compound & symmetry & functional & result \\
\hline
Zn2MgSbAs & C2/m & GGA-PBEsol & density 5.580 g/cm³; mean distance to the nearest neighbour 2.613 Å; lattice constant a 15.62 Å; lattice constant b 4.158 Å; lattice constant c 7.261 Å; β of the conventional cell 117.4 ° \\
TiMgTeO6 & P312 & GGA-PBEsol & density 4.861 g/cm³; mean distance to the nearest neighbour 1.965 Å; lattice constant a 5.075 Å; lattice constant c 4.531 Å; mean distance from the Ti site to its 6 nearest neighbours 1.960 Å \\
ordered Co5Si0.5Ge0.5 & C2/m & r²SCAN & density 8.610 g/cm³; mean distance to the nearest neighbour 2.459 Å; lattice constant a 7.167 Å; lattice constant b 7.189 Å; lattice constant c 5.469 Å; β of the conventional cell 109.2 ° \\
GaIn2As3 & Cmc21 & r²SCAN & density 5.474 g/cm³; mean distance to the nearest neighbour 2.546 Å; lattice constant a 4.199 Å; lattice constant b 21.90 Å; lattice constant c 6.914 Å; mean distance from the As site to its 4 nearest neighbours 2.584 Å \\